Computed values

When the reaction MoCl5 → MoCl4* + Cl* at a full inhibitor layer of (dimethylamino)trimethylsilane (bound by SiMe3(NMe2) → SiC5H14N* + ½ H2; 0.9 per nm²) on bare NiSi(010), in the setting Pnma, whose b is the shortest axis (1.13 nm² cell, gas at 10 Pa) is calculated with transition-state theory on r2SCAN+rVV10 (remark: not checked against measurements; an unconfirmed saddle; other bonds change too; the slab has a lower form; with estimated vibrations), the log10 of the site-normalized net reaction rate in s⁻¹ at 250 °C, with competing channels neglected is 4.1, the log10 of the site-normalized net reaction rate in s⁻¹ at 400 °C, with competing channels neglected is 4.1 and the log10 of the site-normalized net reaction rate in s⁻¹ at 550 °C, with competing channels neglected is 4.0.
When cyclo[CH(SiCl3)CHCHCHCH] adsorbed on Sc/Si-terminated ScSi(010) (axes c < a < b) is calculated with rev-vdW-DF2 (remark: some starts fell apart, so it may be short-lived), the longest C-C bond length in the adsorbate is 1.51 Å.
When SiI3OC(CH3)(CHC(CH3)(O)) adsorbed on Si-terminated MnP-type RhSi(011) (axes b < a < c) is calculated with r2SCAN+rVV10//rev-vdW-DF2 (remark: the same calculation in rev-vdW-DF2 missed its lab check on binding energies; a lower, chelated state may have been missed), the ΔG of adsorption at 200 °C and a pressure of 10 Pa, harmonic adsorbate model is -1.20 eV, the ΔG of adsorption at 300 °C and a pressure of 10 Pa, harmonic adsorbate model is -0.87 eV and the ΔG of adsorption at 400 °C and a pressure of 10 Pa, harmonic adsorbate model is -0.55 eV.
When the model's 46 Hf atoms bonded to seven O in the monoclinic HfO2 in a stack of monoclinic HfO2(001) on amorphous SiO2 is calculated with PBEsol on HSE06 geometries (remark: atoms' shifts narrowly missed their lab check; one small model of the interface; the frozen core made Hf's shifts 21% too large in test molecules), the mean initial-state Hf 4f binding-energy shift (relative to the mean line inside the monoclinic HfO2) is 0.01 eV, the lowest initial-state Hf 4f binding-energy shift (relative to the mean line inside the monoclinic HfO2) is -0.38 eV and the highest initial-state Hf 4f binding-energy shift (relative to the mean line inside the monoclinic HfO2) is 0.63 eV.
When adsorbed BCl on Ru(0001) with preadsorbed B at 23.6 atoms/nm² (slab cell with a surface area of 1.02 nm²) is calculated with r2SCAN+rVV10//rev-vdW-DF2 (remark: the same calculation in rev-vdW-DF2 missed its lab check on clean surfaces; the surface itself rearranges; the layer has a lower arrangement that the search missed; the search may have missed a lower arrangement of the layer), the ΔE_f (vs. BH3(g), HCl(g), H2(g)) is -2.64 eV and the ΔΔE_ads vs. clean surface (positive = weaker binding) is 0.06 eV.
When LaRh3Ga2 in P6/mmm (relaxed using the r2SCAN functional) is calculated with DFT-PBEsol, the ρ₀λ product along a (constant mean free path approximation) is 23.0 ×10⁻¹⁶ Ω m², the ρ₀λ product along c (constant mean free path approximation) is 5.79 ×10⁻¹⁶ Ω m² and the resistivity-mean free path product ρλ in the constant-λ approximation (from the orientationally averaged conductivity) is 11.5 ×10⁻¹⁶ Ω m².
When AuIn2 in Fm-3m is calculated with LAK (remark: not checked against measurements), the ballistic-limit conductance per cross-sectional area, current crossing the (001) plane is 0.658 ×10¹⁵ S/m², the ballistic-limit conductance per cross-sectional area, current crossing the (110) plane is 0.643 ×10¹⁵ S/m², the ballistic-limit conductance per cross-sectional area, current crossing the (111) plane is 0.670 ×10¹⁵ S/m² and the ⟨G/A⟩ in the ballistic limit, averaged over all plane normals is 0.657 ×10¹⁵ S/m².
When an interstitial In atom in monoclinic ZrO2 in P21/c (lowest-energy structure on the migration pathway) is calculated with DFT-HSE06 (remark: a rival form or path lies close; not checked against measurements), the relaxation volume for q = +1, E_F at the VBM is 16.4 Å³ and the relaxation volume (charge state +1, electron reservoir at the CBM) is 15.9 Å³.
We ran PBEsol on r2SCAN+rVV10 geometries on rutile TiO2–HfO2 with (101) superlattice ordering (layer thicknesses of 2 and 1 cation planes, stress-free P21/c structure, axes labeled as in ideal rutile) (remark: not checked against measurements; the rutile cell can't hold a distortion that may lower it) and found that its average BEC of O along a is -2.91 e, its average Z*_bb(O) is -2.98 e and its mean oxygen Born dynamical charge along c is -3.51 e.
We ran harmonic transition-state theory on RPBE//rev-vdW-DF2 on the reaction cyclo[CCHCHCHCHCH]* → CHCHCHCHCHC* on Ru/Si-terminated CsCl-type RuSi(110) and found that its 200 °C forward rate constant, log10(k/s⁻¹) is -3.0, its 300 °C forward rate constant, log10(k/s⁻¹) is -0.2, its 400 °C forward rate constant, log10(k/s⁻¹) is 1.7 and its log₁₀ of the backward rate constant k_b (s⁻¹) at 300 °C is 10.8.
When CH2C adsorbed on Si-terminated ZrSi2(021) (axes c < a < b) is calculated with optB88-vdW//rev-vdW-DF2 (remark: the same calculation in rev-vdW-DF2 missed its lab check), the ΔE_form (ref. CH4(g) and H2(g)) is 2.16 eV.
We ran HSE06-D3(BJ)//r2SCAN+rVV10 on the reaction H(g) + Cl* → HCl(g) (abstraction by a radical) at a surface Si atom on Cl-covered Si(001)-2×1, strained by −3.0% in its plane (2.22 nm² cell) (remark: r2SCAN+rVV10 missed its lab check on barriers) and found that its activation energy from the adsorbed state is 0.37 eV, its TS energy vs. separated reactants is 0.35 eV, its reverse barrier from the adsorbed products is 0.92 eV and its overall energy barrier including desorption (largest rise from any state to a later one) is 0.37 eV.